Simulation summary

crystal, case, functional, remark, "binding energy between defect and domain wall, E_b > 0 for attraction [eV]"
yttrium replacing hafnium paired with a vacancy of oxygen at the 180-degree domain wall on (100) in polar orthorhombic (Pca21) Hf0.5Zr0.5O2, "tetragonal pattern maintained, in-register polar layers, cation planes alternating along the c axis, defect charge +1, sites (0, 0, 0) and (0.25, -0.25, 0.25) in nonpolar parent coordinates, O site with CN = 3, DW area per defect 51 Å²", r2SCAN on r2SCAN+rVV10 geometries, "not checked against measurements; the defect changes its form as the wall passes; a layer can be half reversed, so the wall's places are only nominal; the wall slides freely from some places; the fixed cell favours places midway through a step; the wall is held partway through a step, so it depends on the defects' spacing; uncorrected for its images' field, which can attract the wall", 0.621